DFT results

Si(100)-(2×1), with one OH and one H on each dimer, and every OH on the same side of the row, then modified (OH replaced by F: 2.5 per nm²), recoil ejection of F from the surface, kick along the outward normal to the F atom, which has 1 F-Si bond to the surface and lies 0.60 Å below the highest atom, 1.18 nm² cell at 0 K
functional: PBEsol on r²SCAN geometries
remark: the same calculation in r2SCAN missed its lab check on differences between elements' cohesive energies
ΔE for removal of neutral F to infinity (all atoms frozen): 6.15 eV